Computed values

Task: estimate the RPBE//rev-vdW-DF2 result for breakdown of Ti(CH$_{3}$)(NH$_{2}$)Cl$_{3}$ already adsorbed on N/Ti-terminated TiN(100) into Ti(NH$_{2}$)Cl$_{3}$* and CH$_{3}$* (remark: this method puts whole depositions too far uphill).
Answer: reaction energy relative to isolated adsorbed species, without coadsorbate interactions -0.43 eV

Task: estimate the rev-vdW-DF2 result for the step in which adsorbed RuHCl3 and adsorbed H react to give adsorbed RuCl3 and adsorbed H2 on Ru(0001) (remark: this method puts whole depositions too far uphill).
Answer: reaction energy relative to isolated adsorbed species, without coadsorbate interactions 0.89 eV

Q: What does r2SCAN+rVV10//rev-vdW-DF2 give for Rh(CH$_{3}$C(O)CHC(CH$_{2}$)O)(CO)$_{2}$* → Rh(CO)$_{2}$* + CH$_{3}$C(O)CHC(CH$_{2}$)O* on Rh(211) (remark: this method puts whole depositions too far uphill; the slab's lower magnetic state isn't used)?
A: The reaction energy relative to isolated adsorbed species, without coadsorbate interactions is -0.25 eV.

Task: estimate the optB88-vdW//r2SCAN+rVV10 result for the reaction MoOF4 → MoF4* + O* on Mo (110), bare (simulation cell cross-section 1.12 nm²) (remark: not checked against measurements; a structure isn't fully relaxed).
Answer: adsorbed-product state energy with respect to the isolated reactants -4.41 eV

Q: What does optB88-vdW//rev-vdW-DF2 give for the reaction CH3C(O)NCH2* → CH3C(O)NCH* + H* on Cu(111) (remark: not checked against measurements)?
A: The reaction energy relative to isolated adsorbed species, without coadsorbate interactions is 0.83 eV.

Task: estimate the RPBE//r2SCAN+rVV10 result for the reaction O-H* + (O)2GaMe* → (O)3Ga* + CH4 (later ligand exchange; following O-H* + GaMe3 → O-GaMe2* + CH4 and then O-H* + O-GaMe2* → (O)2GaMe* + CH4; the grafted Ga is bonded to two O of the surface) on amorphous SiO2 with 4.1 OH per nm² (1.45 nm² cell) (remark: not checked against measurements; may be largely strain; one patch of a glass that a learned potential made).
Answer: overall reaction energy, products separated 1.09 eV, ΔE$_{r}$ to the adsorbed product state, prior to desorption 1.21 eV and E$_{des}$ of the gaseous product -0.12 eV

Task: estimate the RPBE//rev-vdW-DF2 result for SiCl$_{2}$N(CH$_{3}$)$_{2}$* → N(CH$_{3}$)$_{2}$* + SiCl$_{2}$* on Si-terminated C54-TiSi$_{2}$(111) (remark: not checked against measurements).
Answer: reaction energy relative to isolated adsorbed species, without coadsorbate interactions 0.41 eV

Q: What does optB88-vdW//rev-vdW-DF2 give for the reaction SiH3SiH2SiH2* → SiH2SiH2* + SiH3* on Si-terminated tetragonal WSi2(112) (remark: not checked against measurements)?
A: The reaction energy relative to isolated adsorbed species, without coadsorbate interactions is -0.90 eV.

Q: What does ωB97M-V//r2SCAN+rVV10 give for the reaction O-[C3H9Si]* + MoCp2H2 → O-MoH(C5H5)2* + [C3H9Si]H (MoCp2H2 = bis(cyclopentadienyl)dihydridomolybdenum) at a full inhibitor layer of (dimethylamino)trimethylsilane (bound by SiMe3(NMe2) + H* → SiC3H9* + C2H7N; 2.7 per nm²), less one molecule per cell, on amorphous Al$_{2}$O$_{3}$ film surface with an areal OH density of 7.2/nm² (simulation cell cross-section 1.11 nm²) (remark: not checked against measurements; one patch of a glass that a learned potential made; the slab has a lower form)?
A: The adsorbed-product state energy with respect to the isolated reactants is 1.54 eV and the reaction energy between isolated reactants and isolated products is 1.54 eV.

Q: What does RPBE//rev-vdW-DF2 give for the reaction Ir(CH2CHCH2)(CO)3* + O* → Ir(CH2CHCH)(CO)3* + OH* on Ir(111) (remark: this method puts whole depositions too far uphill; a bond is so stretched that an adsorbate may be little more than its pieces; a ligand is bound by another atom than usual)?
A: The reaction energy relative to isolated adsorbed species, without coadsorbate interactions is 0.31 eV.

Q: What does HSE06-D3(BJ)//r2SCAN+rVV10 give for the reaction Zn (adatom) + Ga (top layer) → Zn (top layer) + Ga (adatom) (an adatom's exchange into the top layer) on GaAs(110) surface without adsorbates (periodic surface cell, 1.35 nm²) (remark: not checked against measurements)?
A: The energy of reaction is 0.15 eV.

Q: What does rev-vdW-DF2 give for the reaction BC* → B* + C* on Al/Sc-terminated Al3Sc(111) (remark: not checked against measurements; the surface itself rearranges; an adsorbed atom has sunk below the surface)?
A: The reaction energy relative to isolated adsorbed species, without coadsorbate interactions is 0.24 eV.

Task: estimate the rev-vdW-DF2 on r2SCAN+rVV10 geometries result for the reaction Si-N + CH3OH → Si-OCH3 + H-N of one molecule with one Si-N bond in a-SiCN:H with 39 at.% H (modeled as Si$_{36}$N$_{22}$C$_{28}$H$_{54}$) (average of 3 typical bonds) (remark: the same calculation in r2SCAN+rVV10 missed its lab check on reaction energies; the glass is a bond-switching model; at some sites the attacked bond doesn't fully break).
Answer: Δ$_{r}$E relative to the infinitely separated molecule and glass, negative if exoergic 1.00 eV

Q: What does HSE06-D3(BJ)//r2SCAN+rVV10 give for the reaction SiH2Cl* → SiHCl* + H* (decomposition of an adsorbed fragment; the group's H moves to a surface Si atom that is three or more bonds from its site, and its Si atom bonds to a surface Si atom that is two bonds from its site) at the two atoms of one dimer (Si-SiH2Cl and Si-Cl) on otherwise clean Si(001)-2×1, strained by −1.5% in its plane (2.29 nm² cell) (remark: not checked against measurements)?
A: The energy of reaction is -0.84 eV.

Task: estimate the optB88-vdW//rev-vdW-DF2 result for the reaction cyclo[CCHCHCHCH]* → CHCHCHCHC* on Si-terminated tetragonal MoSi2(112) (remark: not checked against measurements; the surface itself rearranges).
Answer: reaction energy relative to isolated adsorbed species, without coadsorbate interactions -0.37 eV

Task: estimate the r2SCAN+rVV10 result for the reaction N-SiH3* + NH2 → N-SiH2* + NH3 (hydrogen abstraction by a radical; following N-H* + SiH3(NiPr2) → N-SiH3* + HNiPr2; the grafted Si is bonded to one NH of the surface) on β-Si$_{3}$N$_{4}$(0001) surface with 6.0 NH$_{2}$/nm² and 6.0 NH/nm² (slab area 1.50 nm² per cell) (remark: not checked against measurements).
Answer: reaction energy with reactants and products at infinite separation -0.88 eV, pre-desorption reaction energy E$_{rxn}$ (vs. separated reactants) -1.09 eV and desorption energy E$_{des}$ of the gaseous product 0.22 eV

Q: What does rev-vdW-DF2 give for the elementary step chain-C6* → CCCC* + C2* on RuAl(100) (Al termination) (chain-C6: a chain of bare carbon atoms) (remark: not checked against measurements)?
A: The reaction energy relative to isolated adsorbed species, without coadsorbate interactions is 0.23 eV.

Task: estimate the rev-vdW-DF2//r2SCAN+rVV10 result for the ligand transfer O* + CF4 → O-CF3* + F*, which hands F to a top Hf atom (originally bonded to 6 O) on uncovered monoclinic HfO$_{2}$ ($\bar{1}$11) (1.31 nm^2 surface supercell) (remark: not checked against measurements; the ligand ends on another atom).
Answer: lowest reaction energy found among the sites, separated reactants to product -2.33 eV

Q: What does r2SCAN+rVV10//rev-vdW-DF2 give for the reaction cyclo[C(CH2)CCCHCH]* → CH2C(C)CHCHC* on Sc/Si-terminated ScSi(010) (axes c < a < b) (remark: not checked against measurements)?
A: The reaction energy relative to isolated adsorbed species, without coadsorbate interactions is 0.53 eV.

Q: What does optB88-vdW//rev-vdW-DF2 give for the reaction cyclo[CH2CH2CH2CHCHCH]* → chd* + H* on Si-terminated TiSi(210) (axes b < c < a) (chd: 1,3-cyclohexadiene) (remark: not checked against measurements)?
A: The reaction energy relative to isolated adsorbed species, without coadsorbate interactions is 0.30 eV.

Q: What does RPBE//r2SCAN+rVV10 give for the reaction NH3(g) → NH2* + H* (dissociative adsorption; NH2 goes to the Ga atom and H to the N atom) at two bonded surface atoms (bare Ga and bare N) on Al$_{0.25}$Ga$_{0.75}$N(10$\bar{1}$0) surface without adsorbates (periodic surface cell, 1.29 nm²) (remark: not checked against measurements; one random arrangement of the alloy)?
A: The reaction energy relative to the separated reactants is -1.54 eV.

Q: What does r2SCAN+rVV10//rev-vdW-DF2 give for the reaction Al(CH3CH(CH2)CH3)F2* → Al(CH3CH(CH2)CH3)F* + F* on Al/Ni-terminated NiAl(110) (remark: this method puts whole depositions too far uphill)?
A: The reaction energy relative to isolated adsorbed species, without coadsorbate interactions is 0.84 eV.

Task: estimate the RPBE//rev-vdW-DF2 result for the reaction AlH3(N(CH3)3)* → AlH3* + N(CH3)3* on W(110) (remark: this method puts whole depositions too far uphill).
Answer: reaction energy relative to isolated adsorbed species, without coadsorbate interactions 0.79 eV

Task: estimate the rev-vdW-DF2 result for the reaction SiF2CH3* → SiFCH3* + F* on Si-terminated NbSi2(10-12) (remark: not checked against measurements).
Answer: reaction energy relative to isolated adsorbed species, without coadsorbate interactions 0.20 eV